First-principles data

Compound & Space group & Case & Theory & Remark & ΔH$_{f}$ [eV/atom] \\
\hline
hexagonal ordered Sn$_{0.5}$Ge$_{0.5}$ & P6$_{3}$mc & - & MACE-MPA-0 (machine-learned potential) & - & 0.0 \\
tetragonal Nb$_{2}$TaK$_{3}$O$_{9}$ & P4/mmm & - & GGA-PBE & doubtful: it includes the strain energy of another functional's geometry & -2.6 \\
orthorhombic PTaO$_{4}$ & Cmmm & - & GGA-PBE & - & -1.9 \\
TaWC2 & P4/mmm & - & PW91 & - & -0.2 \\
CoAgSn2 & Pmn21 & - & GGA-PBEsol & - & 0.1 \\
orthorhombic Ga$_{2}$AgAs$_{2}$ & Cmmm & - & DFT-LDA & - & 0.1 \\
monoclinic NiMo$_{3}$Ti$_{2}$ & Cm & - & r²SCAN & doubtful: it includes the strain energy of another functional's geometry & 0.1 \\
Cu6GaSi & Pmm2 & - & PBEsol+D3(BJ) & doubtful: it includes the strain energy of another functional's geometry & -0.1 \\
ScVH2 & Pmmm & - & PET-OMat-S (machine-learned potential) & - & -0.2 \\
TiCrAlC & P-3m1 & P3m1 order with 17% unlike pairs & DFT-LDA & doubtful: it includes the strain energy of another functional's geometry & -0.5 \\
hexagonal RuHfP & - & - & r²SCAN & doubtful: it includes the strain energy of another functional's geometry & -1.1 \\
rhombohedral VNbTa$_{2}$C$_{3}$ & R3m & - & GGA-PBEsol & - & -0.6 \\